At the vdW-DF2 level, rhombohedral Bi2MnTe4 in R-3m, #166 shows a magnetic moment per atom of 0.7 μ_B/atom.
According to DFT (PBE), orthorhombic Co2Ca3Ge3 in Cmcm, #63 has a magnetic moment per atom of 0.0 μ_B/atom.
According to DFT (PBE), tetragonal Fe4ZrP2 in P4_2/mnm, #136 has a magnetic moment per atom of 0.7 μ_B/atom.
At the r2SCAN meta-GGA level, monoclinic NbMnSi2 in P2_1, #4 shows a magnetic moment per atom of 0.5 μ_B/atom.